[SevenNet-0 (machine-learned potential)] Ti3AlC (space group Pm-3m), at 6 GPa: average volume per atom = 13.9 Å³ per atom
[GFN1-xTB (tight binding)] ZrPtS4, two-dimensional structure, uniaxial ΔL/L0 = -2% along the in-plane direction orthogonal to a shortest lattice vector: calculated energy band gap = 0.70 eV
[PET-OMat-S (machine-learned potential)] TaSiC2 (space group P-4m2): incompressibility = 189 GPa
[PBE+D3(BJ)] 1T-tin diselenide, -1.5% isotropic strain within the (0001) plane (remark: doubtful): εs = 20.4; vs experimental value: unstrained SnSe2 (P-3m1): static permittivity 10 (along c, infrared reflectivity)
[MACE-MPA-0 (machine-learned potential)] orthorhombic Ru2NiSi6 (space group Immm) (remark: without LO-TO splitting): maximum zone-center phonon frequency (no LO-TO splitting) = 413 1/cm
[HSE06] AlB3As4 (space group P-6m2): calculated smallest valence-to-conduction band gap at the same k-point = 0.942 eV
[r²SCAN] rhombohedral Mg2SnSiO6 (space group R3) (remark: doubtful): hole effective mass (harmonic mean over directions) = 2.056 mₑ
[GW (G0W0 from PBEsol)] cubic barium titanate (space group Pm-3m), uniaxially strained by +1% along [110]: calculated energy band gap = 3.10 eV; vs experimental value: unstrained BaTiO3 (Pm-3m): band gap 3.41 eV (thermal gap from high-temperature equilibrium conductivity (above 600 C), conductivity minimum vs PO2)
[GGA-PBE] CsCl-type ruthenium monosilicide: incompressibility = 254 GPa
[optB88-vdW] Pb2CGe (space group P-4m2): incompressibility = 46 GPa
[GGA-PBE] tetragonal SnCO4 (space group I-4), +2.4% isotropic strain within the (001) plane: average volume per atom = 13.3 Å³ per atom
[GGA-PBEsol] TiSnSe4, sheet, +4.8% biaxial strain in its plane: workfunction = 6.04 eV